DFT results

## GeSbTe3 [C2/m]
TASK results
electronic DOS in a window of about ±0.4 eV centered on the Fermi energy: 0.318 states/eV per atom

## NiAs-type VS
LDA results
electronic DOS in a window of about ±0.4 eV centered on the Fermi energy: 0.791 states/eV per atom

## WTi2VC4 [R-3m]
TM results
electronic DOS in a window of about ±0.4 eV centered on the Fermi energy: 0.367 states/eV per atom

## InTi3 [#225]
r2SCAN+rVV10 results
electronic DOS in a window of about ±0.4 eV centered on the Fermi energy: 0.869 states/eV per atom
spin polarisation in the vicinity of the Fermi level: -22.28 %
largest local magnetic moment (spin contribution): 1.600 μ_B

## NbTaCAs [#187], gallium on the arsenic site (Ga_{As}) (next to 6 Nb), 1 in every 8 substituted
HSE06 results
electronic DOS in a window of about ±0.4 eV centered on the Fermi energy: 0.256 states/eV per atom

## AlNiPd4P [#123], zinc on the palladium site (Zn_{Pd}), 1 in every 16 substituted
BEEF-vdW results
electronic DOS in a window of about ±0.4 eV centered on the Fermi energy: 0.335 states/eV per atom

## Cu2YO4 [#15], chlorine on the oxygen site (Cl_{O}), 1 in every 16 substituted
HSE12 results
remark: doubtful: the cell isn't fully relaxed
electronic DOS in a window of about ±0.4 eV centered on the Fermi energy: 0.000 states/eV per atom
cell spin magnetic moment: 5 μ_B
largest local magnetic moment (spin contribution): 0.746 μ_B

## TiNiSi-type NiMnGe, neutral nickel-site vacancy (V_{Ni}), supercell of 24 atoms
r²SCAN results
electronic DOS in a window of about ±0.4 eV centered on the Fermi energy: 0.460 states/eV per atom
spin polarisation in the vicinity of the Fermi level: -13.57 %
cell spin magnetic moment: 26.84 μ_B
largest local magnetic moment (spin contribution): 3.760 μ_B

## PtTeSe4 [#12], arsenic on the selenium site (As_{Se}) (2-fold site), 1 in every 24 substituted
optB88-vdW results
electronic DOS in a window of about ±0.4 eV centered on the Fermi energy: 0.357 states/eV per atom

## Sn2GeSi [#186], neutral silicon-on-tin antisite defect (Si_{Sn}) (next to 1 Si and 3 Sn), supercell of 32 atoms
r²SCAN results
electronic DOS in a window of about ±0.4 eV centered on the Fermi energy: 0.181 states/eV per atom

## Ta3NbNi8Cu4 [Fmm2]
GGA-PBEsol results
electronic DOS in a window of about ±0.4 eV centered on the Fermi energy: 0.585 states/eV per atom
mixing energy relative to NbNi2Cu and TaNi2Cu in the Pmmn structure: 0.023 meV per atom

## NiFe2Hf3 [#123], platinum on the nickel site (Pt_{Ni}), 1 in every 4 substituted
r2SCAN+rVV10 results
remark: doubtful: the average over energy may be far from the value at the Fermi level itself, and can even change the other way
electronic DOS in a window of about ±0.4 eV centered on the Fermi energy: 0.690 states/eV per atom

## β-WB, zirconium on the tungsten site (Zr_{W}), 1 in every 14 substituted
GGA-PBEsol results
electronic DOS in a window of about ±0.4 eV centered on the Fermi energy: 0.367 states/eV per atom

## Sn4Ni2Pt [#166]
GGA-PBEsol results
electronic DOS in a window of about ±0.4 eV centered on the Fermi energy: 0.362 states/eV per atom

## PdNiGe [P4/nmm], Si substituting for Ge, 1 in 8
vdW-DF3-opt1 results
electronic DOS in a window of about ±0.4 eV centered on the Fermi energy: 0.215 states/eV per atom

## Pt7Rh2 [#162], neutral rhodium-site vacancy (V_{Rh}), supercell of 27 atoms
r2SCAN+D3(BJ)-ATM results
electronic DOS in a window of about ±0.4 eV centered on the Fermi energy: 1.437 states/eV per atom

## Ni6Pt2FeMn3 [#25], silver on the manganese site (Ag_{Mn}) (next to 1 Fe, 8 Ni and 3 Pt), 1 in every 6 substituted
mBEEF results
electronic DOS in a window of about ±0.4 eV centered on the Fermi energy: 0.625 states/eV per atom
spin polarisation in the vicinity of the Fermi level: -31.29 %
cell spin magnetic moment: 34.21 μ_B
largest local magnetic moment (spin contribution): 3.795 μ_B

## Na2RhF6 [P-31m]
GGA-PBEsol results
electronic DOS in a window of about ±0.4 eV centered on the Fermi energy: 0.563 states/eV per atom
spin polarisation in the vicinity of the Fermi level: -58.99 %
largest local magnetic moment (spin contribution): 0.524 μ_B

## Pt2LaSrP2 [#194], neutral oxygen at an interstitial site (O_{i}), supercell of 36 atoms
r²SCAN results
electronic DOS in a window of about ±0.4 eV centered on the Fermi energy: 0.279 states/eV per atom

## Ga2Ti2Hf [#127], mercury on the gallium site (Hg_{Ga}), doped with 12.5% mercury
HISS results
remark: doubtful: the cells may differ in a second way, such as a distortion that only some of them made, so their differences needn't come from the stated change
electronic DOS in a window of about ±0.4 eV centered on the Fermi energy: 0.619 states/eV per atom

## TiHf4NbC6 [P3m1], N substituting for C (site 1 of 6), 1 in 24
GGA-PBEsol results
electronic DOS in a window of about ±0.4 eV centered on the Fermi energy: 0.201 states/eV per atom

## V2Ta Laves phase [#227], cobalt on the vanadium site (Co_{V}), 1 in every 16 substituted
HISS results
electronic DOS in a window of about ±0.4 eV centered on the Fermi energy: 0.489 states/eV per atom

## FeTa3 [#223]
GGA-PBEsol results
electronic DOS in a window of about ±0.4 eV centered on the Fermi energy: 0.746 states/eV per atom

## CrNb2Ti8Sb5 [#5], tin on the antimony site (Sn_{Sb}) (next to 2 Nb and 8 Ti), 1 in every 10 substituted
OFR2 results
electronic DOS in a window of about ±0.4 eV centered on the Fermi energy: 0.892 states/eV per atom

## MoSi2-type PdTi2, silver on the titanium site (Ag_{Ti}), 1 in every 18 substituted
HSE06 results
electronic DOS in a window of about ±0.4 eV centered on the Fermi energy: 0.595 states/eV per atom

## BiTi2Sc2Sb [#107], silicon on the antimony site (Si_{Sb}), 1 in every 5 substituted
SG4 results
electronic DOS in a window of about ±0.4 eV centered on the Fermi energy: 1.106 states/eV per atom

## AgF3 [#204]
TM results
electronic DOS in a window of about ±0.4 eV centered on the Fermi energy: 0.251 states/eV per atom

## Ga3ZnLa [#2]
GGA-PBEsol results
electronic DOS in a window of about ±0.4 eV centered on the Fermi energy: 0.320 states/eV per atom

## Cu [#225], substitutional vanadium, doped with 12.5% vanadium
HSE06 results
electronic DOS in a window of about ±0.4 eV centered on the Fermi energy: 0.289 states/eV per atom
spin polarisation in the vicinity of the Fermi level: -9.38 %
cell spin magnetic moment: 3.121 μ_B
largest local magnetic moment (spin contribution): 2.513 μ_B

## Ga4InPt3Ca2 [#115], neutral platinum-site vacancy (V_{Pt}) (8-fold site), supercell of 30 atoms
rev-vdW-DF2 results
electronic DOS in a window of about ±0.4 eV centered on the Fermi energy: 0.462 states/eV per atom

## Ga6PtSr [#123], neutral gallium-on-platinum antisite defect (Ga_{Pt}), supercell of 32 atoms
GGA-PBEsol results
remark: doubtful
electronic DOS in a window of about ±0.4 eV centered on the Fermi energy: 0.262 states/eV per atom

## D022 Al3V, scandium on the vanadium site (Sc_{V}), 1 in every 9 substituted
HSE06 results
electronic DOS in a window of about ±0.4 eV centered on the Fermi energy: 0.203 states/eV per atom